Computed values

When the LuSi/Si(111) metal-semiconductor junction, with segregated Er is calculated with r²SCAN, the energy per unit interface area is 0.34 J/m².

We ran r²SCAN on the TiNi<sub>2</sub>Ga/6H-SiC(0001) metal-semiconductor junction and found that its energy per unit interface area is 1.86 J/m².

We ran r²SCAN on the Ti<sub>5</sub>Si<sub>3</sub>/diamond(100) metal-semiconductor junction and found that its energy per unit interface area is 3.56 J/m².

We ran r²SCAN on the Nb<sub>3</sub>Ga/AlSb(110) metal-semiconductor junction and found that its energy per unit interface area is 0.77 J/m².

We ran r²SCAN on ZrBi on Si(001) and found that its energy per unit interface area is 0.52 J/m².

We ran r²SCAN on Zr3Ga2 on Si(001) and found that its energy per unit interface area is -0.43 J/m².

We ran r²SCAN on the AuGa/SiGe(110) metal-semiconductor junction and found that its energy per unit interface area is 0.79 J/m².

We ran r²SCAN on the MgEr/α-Ga<sub>2</sub>O<sub>3</sub>(11-20) metal-semiconductor junction and found that its energy per unit interface area is -7.16 J/m².

We ran r²SCAN on the Zn/Ge(111) metal-semiconductor junction and found that its energy per unit interface area is 0.58 J/m².

We ran r²SCAN on the WGe<sub>2</sub>/α-Ga<sub>2</sub>O<sub>3</sub>(0001) metal-semiconductor junction and found that its energy per unit interface area is 1.48 J/m².

We ran r²SCAN on ErZn12 on AlGaN2(0001) and found that its energy per unit interface area is 1.44 J/m².

When the YAu/GaN(0001) metal-semiconductor junction is calculated with r²SCAN, the energy per unit interface area is 1.00 J/m².

When the ZrMo<sub>2</sub>/InAlAs<sub>2</sub>(110) metal-semiconductor junction is calculated with r²SCAN, the energy per unit interface area is 0.18 J/m².

We ran r²SCAN on the V<sub>2</sub>B<sub>3</sub>/Ga<sub>2</sub>AsSb(001) metal-semiconductor junction and found that its energy per unit interface area is 1.87 J/m².

When the ZrSi<sub>2</sub>/Si(100) metal-semiconductor junction, with segregated Zn is calculated with r²SCAN, the energy per unit interface area is 1.03 J/m².

When the HfOs/AlN(10-10) metal-semiconductor junction is calculated with r²SCAN, the energy per unit interface area is 2.52 J/m².

When the YRh<sub>5</sub>/ZnSe(110) metal-semiconductor junction is calculated with r²SCAN, the energy per unit interface area is -0.16 J/m².

We ran r²SCAN on the RhPb<sub>2</sub>/Si(100) metal-semiconductor junction and found that its energy per unit interface area is 0.37 J/m².

When the YPt<sub>3</sub>/3C-SiC(110) metal-semiconductor junction is calculated with r²SCAN, the energy per unit interface area is 1.40 J/m².

When the ScPd/diamond(111) metal-semiconductor junction is calculated with r²SCAN, the energy per unit interface area is 1.93 J/m².

When the MoIr<sub>3</sub>/ZnO(000-1) metal-semiconductor junction is calculated with r²SCAN, the energy per unit interface area is 2.32 J/m².

We ran r²SCAN on Ni on ZnO(000-1) and found that its energy per unit interface area is 1.72 J/m².

We ran r²SCAN on the ZrH/BeTe(001) metal-semiconductor junction and found that its energy per unit interface area is 0.09 J/m².

When WSi2 on Si(111), with segregated Ga is calculated with r²SCAN, the energy per unit interface area is 1.61 J/m².